Simulation summary

According to r2SCAN on r2SCAN+rVV10 geometries, an F atom (bonded to 2 Hf of the surface; accepting an H bond from O) of reacted hexafluorobutadiene (split into F (on Hf) and C4F5 (on O)) on hydroxylated (-111) surface of monoclinic HfO2 (2.3 terminal OH/nm², 2.3 bridging OH/nm², 2.3 H2O/nm²) (areal coverage of 0.76 per square nanometer) (remark: other products may be lower) has a ground-state QTAIM charge of F of -0.78 e, a Bader atomic charge q(F) in the core-hole final state, hole charge counted of -0.03 e and an adsorbate's uptake of Bader electrons in response to core ionisation (overstates the charge transfer) of 0.17.